Computed values

At the GGA-PBEsol level, a neutral O vacancy (site 4 of 5) in BiLa$_{2}$O$_{5}$ in C2, monoclinic (32-atom cell, from the pure elements) (remark: doubtful: a reported test of magnetic order or of stability may not show what is said of it) shows an E$_{f}$ of 1.0 eV.

According to GGA-PBEsol, a neutral F vacancy in NaBaGaF6 in P312 (27-atom cell, from the pure elements) has an E$_{f}$ of 5.7 eV.

At the WC level, a neutral Ca vacancy in Ca$_{2}$CrO$_{6}$Ta in C2/m, monoclinic (40-atom cell, from the pure elements) (remark: not the ground state; doubtful: it includes the strain energy of another functional's geometry) shows an E$_{f}$ of 6.2 eV.

According to HSE, neutral antisite Au on the Ag sublattice in Ag$_{4}$Au$_{5}$Zn$_{4}$ in P$\bar{1}$, triclinic (26-atom cell, from the pure elements) (remark: doubtful: it includes the strain energy of another functional's geometry) has an E$_{f}$ of -0.2 eV.

At the DFT-LDA level, a neutral S vacancy (site 4 of 4) in a sheet of ScPS4 (36-atom cell, from the pure elements) (remark: doubtful: it includes the strain energy of another functional's geometry) shows an E$_{f}$ of 1.7 eV.

At the r²SCAN+SOC level, a neutral Te vacancy (next to 1 Ag and 3 Ga) in AgGaTe2 in R3m (28-atom cell, from the pure elements) shows an E$_{f}$ of 2.7 eV.

According to r²SCAN, a neutral Te vacancy (next to 1 Cd and 3 Zn) in Cd$_{3}$S$_{4}$Te$_{2}$Zn$_{3}$ in Cm, monoclinic (36-atom cell, from the pure elements) has an E$_{f}$ of 2.2 eV.

At the HSE level, neutral interstitial Co in CoRb$_{2}$Se$_{2}$ in Ibam, orthorhombic (30-atom cell, from the pure elements) (remark: not the ground state; doubtful: it includes the strain energy of another functional's geometry) shows an E$_{f}$ of 1.8 eV.

According to r²SCAN+rVV10, neutral antisite As on the P sublattice (site 2 of 2) in As$_{5}$Ga$_{7}$P$_{2}$ in Cm, monoclinic (28-atom cell, from the pure elements) has an E$_{f}$ of 0.1 eV.

According to GGA-PBEsol, neutral antisite S on the Pd sublattice in PdS$_{2}$V in P$\bar{6}$m2, hexagonal (36-atom cell, from the pure elements) has an E$_{f}$ of 0.6 eV.

According to HSE, a neutral F vacancy (3-fold site) in BaLaF5 in C2/c (28-atom cell, from the pure elements) has an E$_{f}$ of 6.6 eV.

According to HSE, a neutral As vacancy (site 1 of 6) in AlAs$_{2}$B in P1, triclinic (24-atom cell, from the pure elements) (remark: doubtful: it includes the strain energy of another functional's geometry) has an E$_{f}$ of 3.1 eV.

According to WC, neutral interstitial Cs in Cs$_{2}$I$_{6}$NaV in P$\bar{3}$m1, trigonal (30-atom cell, from the pure elements) (remark: doubtful: it includes the strain energy of another functional's geometry) has an E$_{f}$ of -1.9 eV.

At the r²SCAN level, a neutral Ca vacancy in Ca3Mg2Au3 in P-31m (48-atom cell, from the pure elements) shows an E$_{f}$ of 2.1 eV.

According to GGA-PBEsol, a neutral P vacancy (site 2 of 3) in In5AlP3Sb3 in Cm (36-atom cell, from the pure elements) (remark: doubtful) has an E$_{f}$ of 1.8 eV.

At the r²SCAN+rVV10 level, neutral antisite Cd on the K sublattice (6-fold site) in Cd$_{3}$K$_{2}$P$_{4}$Sn in P1, triclinic (30-atom cell, from the pure elements) shows an E$_{f}$ of 2.3 eV.

At the DFT-LDA level, neutral antisite Mg on the Ga sublattice (site 2 of 2) in Ag$_{5}$Ga$_{6}$Mg in C2/m, monoclinic (36-atom cell, from the pure elements) (remark: doubtful: it includes the strain energy of another functional's geometry) shows an E$_{f}$ of -0.4 eV.

At the PET-OMat-S (machine-learned potential) level, a neutral Ca vacancy (site 1 of 2) in Ca2HfZrSb4 in P2/m (32-atom cell, from the pure elements) shows an E$_{f}$ of 2.8 eV.

At the HSE level, neutral antisite Ru on the Si sublattice in Ru$_{3}$Sc$_{4}$Si in P4/mmm, tetragonal (32-atom cell, from the pure elements) (remark: doubtful: it includes the strain energy of another functional's geometry) shows an E$_{f}$ of 0.5 eV.

At the GGA-PBEsol level, neutral interstitial N in Co$_{3}$Cu$_{2}$ in Cm, monoclinic (30-atom cell, Cu-rich) shows an E$_{f}$ of 0.0 eV.

At the r²SCAN+rVV10 level, neutral interstitial O in CaInMg in I4/mmm, tetragonal (30-atom cell, from the pure elements) shows an E$_{f}$ of -4.7 eV.

At the r²SCAN+rVV10 level, a neutral O vacancy (site 1 of 8) in CdMg$_{2}$O$_{4}$Zn in Pm, monoclinic (64-atom cell, from the pure elements) shows an E$_{f}$ of 3.1 eV.

According to r²SCAN, a neutral Pt vacancy (next to 7 Co, 1 Ni and 4 Pt) in Co$_{5}$NiPt$_{6}$ in Immm, orthorhombic (36-atom cell, from the pure elements) has an E$_{f}$ of 1.9 eV.

According to r²SCAN+rVV10, a neutral In vacancy in In$_{3}$La$_{3}$Pt$_{2}$Rh in P31m, trigonal (27-atom cell, from the pure elements) has an E$_{f}$ of 2.1 eV.

According to r²SCAN, a neutral La vacancy in LaMgSn in I4/mmm, tetragonal (30-atom cell, from the pure elements) has an E$_{f}$ of 3.5 eV.

According to SevenNet-l3i5+D3(BJ) (machine-learned potential), neutral antisite As on the P sublattice (site 4 of 7) in ordered GaP$_{0.875}$As$_{0.125}$ in P1, triclinic (32-atom cell, from the pure elements) has an E$_{f}$ of 0.2 eV.

At the PET-OMAD-S (machine-learned potential) level, a neutral Sn-on-In antisite (site 1 of 2) in YIn2SnSe4 in P2/m (32-atom cell, from the pure elements) shows an E$_{f}$ of -0.1 eV.

According to HSE, a neutral Ga-on-V antisite (site 1 of 2) in HfV6Ga6 in Immm (26-atom cell, from the pure elements) (remark: doubtful: it includes the strain energy of another functional's geometry) has an E$_{f}$ of -0.3 eV.

At the r²SCAN level, neutral antisite Al on the P sublattice (site 3 of 7) in Al$_{2}$Ga$_{6}$NP$_{7}$ in Pm, monoclinic (32-atom cell, from the pure elements) shows an E$_{f}$ of 3.5 eV.

At the GGA-PBEsol level, a neutral K vacancy in As$_{2}$KPb$_{2}$Rb in P3m1, trigonal (24-atom cell, from the pure elements) shows an E$_{f}$ of 1.8 eV.

At the HSE level, a neutral Co vacancy (6-fold site) in Co$_{3}$Hf$_{2}$Si$_{4}$ in P2$_{1}$/c, monoclinic (36-atom cell, from the pure elements) (remark: doubtful: it includes the strain energy of another functional's geometry) shows an E$_{f}$ of 1.5 eV.

According to r²SCAN, neutral antisite Y on the Mg sublattice (site 1 of 2) in Mg$_{2}$Y$_{3}$ in P4/mmm, tetragonal (40-atom cell, Y-rich) has an E$_{f}$ of 0.6 eV.